pyrite-type PdN2 [Pa-3], neutral nitrogen vacancy (V_{N}), 48-site supercell, μ_Pd at the Pd-rich limit / r2SCAN+D3(BJ)-ATM (remark: doubtful) / defect formation energy 2.98 eV
Ge2Bi2Te5 [P1], neutral antisite bismuth on the tellurium sublattice (Bi_{Te}) (site 5 of 10), 36-atom supercell, elemental reference states / optB88-vdW (remark: doubtful: it includes the strain energy of another functional's geometry) / defect formation energy 1.01 eV
Sr3Nb2O7 [I4/mmm], neutral niobium self-interstitial (Nb_{i}), 24-atom supercell, elemental reference states / r2SCAN meta-GGA / defect formation energy 9.59 eV
Y2ScNiCu2Al3 [Amm2], neutral copper vacancy (V_{Cu}), 36-atom supercell, elemental reference states / r2SCAN meta-GGA / defect formation energy 0.97 eV